{"formula": "MgPb2Sn2Se5", "sg": "Imm2", "case": "(010) surface, 12.0 Å film", "xc": "HSEsol", "valence band maximum below the vacuum level [eV]": 4.6}
{"formula": "Rb2NaRhBr6", "case": "(10-10) thin film, ~13 Å thick, indexed on the ordered crystal's axes, outermost Rb replaced by Tl", "xc": "HSE06 hybrid DFT", "valence band maximum below the vacuum level [eV]": 6.8}
{"formula": "ZrTi2GeO8(010) surface", "sg": "Cmm2", "case": "t_film = 9.9 Å", "xc": "DFT-LDA", "valence band maximum below the vacuum level [eV]": 7.4}
{"formula": "SrTeO4(001) surface", "sg": "C2/c", "case": "t_film = 6.2 Å", "xc": "N12", "valence band maximum below the vacuum level [eV]": 6.0}
{"formula": "Pb2CdS3(001) surface", "sg": "Cmcm", "case": "t_film = 5.8 Å", "xc": "r2SCAN+SOC", "valence band maximum below the vacuum level [eV]": 4.8}
{"formula": "In3Al2P3Sb2", "sg": "R3m", "case": "(11-20) surface, 6.3 Å film", "xc": "GGA-PBEsol", "valence band maximum below the vacuum level [eV]": 5.1}
{"formula": "Cs2PdBi2", "sg": "Cmcm", "case": "(010) surface, 22.7 Å film", "xc": "GGA-PBEsol", "valence band maximum below the vacuum level [eV]": 2.5}
{"formula": "InAlBi2", "sg": "I-42d", "case": "(110) surface, 9.3 Å film", "xc": "r2SCAN meta-GGA", "valence band maximum below the vacuum level [eV]": 4.4}